Cd1 Co2 O3 in P2₁/m; PBE+U; total magnetic moment per atom 0.00 μB per atom
Co1 Cs2 Cu1 F6 in Fm-3m; TPSS; total magnetic moment per atom 0.37 μB per atom
FeIr2Ni in P4/mmm; DFT-PBE (remark: doubtful); total magnetic moment per atom 0.92 μB per atom
Co1 Ge1 Na2 O4 in Pmn2₁, -1% biaxial strain in the (100) plane; DFT-PBEsol; total magnetic moment per atom 0.38 μB per atom